DFT results

clean (100) surface of silicon with p(2×2) ordering of buckled dimers, Xe atom (no bond to the surface) of reacted XeF2 (split into Xe (with no bond to the surface) and 2 × F (on Si)), at a coverage of 0.85/nm²
functional: PBEsol ΔSCF on r2SCAN+rVV10 geometries
remark: not checked against measurements; other products may be lower
XPS chemical shift of Xe 3d5/2 vs. Xe bonded to 2 F in XeF2(g): -4.21 eV

bare (-111) surface of monoclinic ZrO2, Xe atom (bonded to Zr of the surface) of reacted XeF2 (split into Xe (on Zr) and 2 × F (on Zr)), at a coverage of 0.75/nm²
functional: r2SCAN ΔSCF on r2SCAN+rVV10 geometries
remark: not checked against measurements; other products may be lower
XPS chemical shift of Xe 3d5/2 vs. Xe bonded to 2 F in XeF2(g): -3.90 eV
initial-state term of ΔE_B(Xe 3d5/2) relative to Xe attached to 2 F in XeF2 gas: -2.72 eV
final-state term of ΔBE(Xe 3d5/2) vs. gas-phase XeF2 (reference Xe bonded to 2 F): -1.18 eV